DFT results

rev-vdW-DF2 run on dissociation of adsorbed IrF₆ into adsorbed IrF₅ and F on the Al/Ir-terminated IrAl(110) surface (remark: the surface itself rearranges; it probably has a faster way to split) finished: transition-state Ir–F bond length for the bond being broken = 2.45 angstrom, abs(ν_imag) at the TS, rigid slab = 98 cm^-1, q_Bader(ads) at the TS = -2.56 e, ΔE_ZPE‡ for the forward reaction = -0.01 eV
rev-vdW-DF2 run on the reaction IrF* + H* → Ir* + HF* on Si-terminated IrSi(011) (axes b < a < c) (remark: the saddle is only one stage's, and another may be higher; DFT didn't follow the whole path) finished: transition-state Ir–F bond length for the bond being broken = 2.15 angstrom, forming F-H bond distance at the TS = 1.28 angstrom, abs(ν_imag) at the TS, rigid slab = 817 cm^-1, q_Bader(ads) at the TS = -0.92 e, ΔE_ZPE‡ for the forward reaction = -0.07 eV